Q: What does r2SCAN+rVV10//rev-vdW-DF2 give for the reaction TiHN* → TiH* + N* on N/Ti-terminated TiN(100) (remark: this method puts whole depositions too far uphill)?
A: The ΔE of reaction with adsorbates at infinite separation is 3.12 eV.

Q: What does r2SCAN+rVV10 give for the reaction HfCp(OMe)3 → C8H13HfO3* + H* (by C-H scission; HfCp(OMe)3 = (cyclopentadienyl)trimethoxohafnium) on bare Mo(110) surface (supercell area of 1.12 nm²) (remark: not checked against measurements)?
A: The ΔE, separated reactants → adsorbed products is -3.77 eV.

Task: estimate the PBE0-D3(BJ) on r2SCAN+rVV10 geometries result for the reaction Si-C + NH3 → Si-NH2 + H-C of one molecule with one Si-C bond in SiCO glass without hydrogen (carbon content 9 at.%, represented by Si42C10O64) (one typical bond, r(Si–C) = 1.97 Å, CN(attacked Si) = 3 O + 1 C, CN(leaving C) = 4 Si, θ at C = 100°, 110°, 111° relative to the bond) (remark: the same calculation in r2SCAN+rVV10 missed its lab check on reaction energies; the glass is a bond-switching model; other bonds change too).
Answer: energy of reaction from the separated gas molecule and glass, negative when energetically favored 0.29 eV

Q: What does r2SCAN+rVV10//rev-vdW-DF2 give for the dissociation step *CCHCO → *CHC + *CO on the (211) facet of Ir (remark: not checked against measurements)?
A: The ΔE of reaction with adsorbates at infinite separation is -1.48 eV.